Simulation summary

## rhombohedral CeNi3Te6 [#148]
r2SCAN meta-GGA results
calculated density: 6.52 g/cm^3
E_compound − E_competing phases: 164 meV per atom
cohesive energy per atom: 3.61 eV atom⁻¹
electronic DOS g(EF): 0.69 per eV per atom

## trigonal Li3Co2H9 [#164]
r2SCAN meta-GGA results
calculated density: 2.54 g/cm^3
cohesive energy per atom: 2.77 eV atom⁻¹

## orthorhombic MoI2Cl [#63]
r2SCAN+rVV10 results
calculated density: 4.89 g/cm^3
E_compound − E_competing phases: 9 meV per atom
cohesive energy per atom: 3.22 eV atom⁻¹

## Li2C2O4 [P21/c]
r2SCAN+rVV10 results
calculated density: 2.32 g/cm^3
E_compound − E_competing phases: 57 meV per atom
cohesive energy per atom: 5.50 eV atom⁻¹

## monoclinic Ba2PrNbO6 [#14]
r2SCAN meta-GGA results
calculated density: 6.25 g/cm^3
E_compound − E_competing phases: -20 meV per atom
measured: Ba2PrNbO6 (Fm-3m): density = 6.462 g/cm³

## α-Ti [P63/mmc]
r2SCAN meta-GGA results
calculated density: 4.59 g/cm^3
E_compound − E_competing phases: 22 meV per atom
cohesive energy per atom: 4.67 eV atom⁻¹
electronic DOS g(EF): 0.81 per eV per atom
measured: density = 4.5 g/cm³ (298 K), cohesive energy = 468.92 kJ/mol (hcp)

## monoclinic Li4Cr3O8 [#5]
r2SCAN+U results
calculated density: 3.90 g/cm^3
E_compound − E_competing phases: 107 meV per atom

## cubic EuGa3 [#221]
r2SCAN meta-GGA results
calculated density: 7.40 g/cm^3
E_compound − E_competing phases: 171 meV per atom
cohesive energy per atom: 3.06 eV atom⁻¹
electronic DOS g(EF): 0.46 per eV per atom

## hexagonal Tl3CrTe3 [#176]
r2SCAN meta-GGA results
calculated density: 7.10 g/cm^3
cohesive energy per atom: 2.70 eV atom⁻¹

## Ba2CuO2Br [R3m]
r2SCAN+rVV10 results
calculated density: 4.94 g/cm^3
E_compound − E_competing phases: 233 meV per atom
cohesive energy per atom: 4.67 eV atom⁻¹

## orthorhombic Tl3MoCl5 [#63]
r2SCAN+U+rVV10 results
calculated density: 5.85 g/cm^3
E_compound − E_competing phases: 101 meV per atom

## AgSi2P3 [Imm2]
r2SCAN meta-GGA results
calculated density: 3.67 g/cm^3
E_compound − E_competing phases: -8 meV per atom
cohesive energy per atom: 3.88 eV atom⁻¹
electronic DOS g(EF): 0.03 per eV per atom